First-principles data

bare W(110) versus amorphous Si3N4 with 4.3 NH2 and 4.3 NH per nm², initial uptake of tris(acetylacetonato)ruthenium with no inhibitor, precursor at 10 Pa / transition-state theory on optB88-vdW//r2SCAN+rVV10 (no better than guessing on published processes) (remark: r2SCAN+rVV10 missed its lab check on sticking probabilities; first steps on ideal surfaces, not a film's selectivity; one patch of a glass that a learned potential made; the slab has a lower form; this approach missed its lab check on selectivity; uptake on W(110) may be too high) / log10 of the W(110)/Si3N4 uptake rate ratio at 150 °C: 10.5 / log10 of the W(110)/Si3N4 uptake rate ratio at 250 °C: 10.0 / log10 of the W(110)/Si3N4 uptake rate ratio at 350 °C: 9.6